Computed values

Crystal  Case  Functional  Remark  Result
α-cristobalite SiO2(101) slab bearing 4.9 single silanols (≡Si-OH) per square nanometer of surface  band of the Si-O stretch of OH bonded to Si (mixed with the bend of OH bonded to Si; motion of the slab's own bonds; the higher in wavenumber of 2 such; 2 modes per cell) at the reacting site after the step O-SiMe3* + AlMe2(OiPr) → O-AlMe(OiPr)* + SiMe4 (earlier: SiMe3(NMe2) binds at O-H and loses NMe2 as HNMe2), 1.6 nm² cell  rev-vdW-DF2  such values missed their lab check in r2SCAN+rVV10; the product may have lower forms  intensity-weighted band center in the harmonic approximation 972 cm^-1
hydroxylated monoclinic HfO2(-111), with 2.3 terminal OH and 2.3 bridging OH per nm²  band of the Mo-O stretch of O bonded to Hf and Mo (one mode per cell) at the reacting site after the step O-MoO2Cl* + H2O → O-MoO2(OH)* + HCl (earlier: MoO2Cl2 binds at O-H and loses Cl as HCl), 1.3 nm² cell  rev-vdW-DF2  such values missed their lab check in r2SCAN+rVV10; the product may have lower forms  ω_harm 801 cm^-1